Calculated properties

EV93 run on orthorhombic TaCl3Br [Immm], Va_{Br}^{×} defect, cell size N_atoms = 30 finished: total magnetization of the cell = 1.013 μB, maximum spin magnetic moment on a single atom = 0.255 μB
r2SCAN+D3(BJ) run on orthorhombic germanium diarsenide [Pbam], nanosheet, thickness 1 layer finished: IP = 5.38 eV
SG4 run on hexagonal CaPtAs(11-20) slab [P-6m2], d_slab = 4.2 Å finished: work function φ = 3.53 eV
r2SCAN run on tetragonal CoAg2Al2(110) slab [I4mm], d_slab = 14.6 Å finished: electronic density of states near the Fermi level (within about 0.2 eV) = 0.396 states/eV per atom, spin polarisation near the Fermi level = -13.08 %, maximum spin magnetic moment on a single atom = 1.679 μB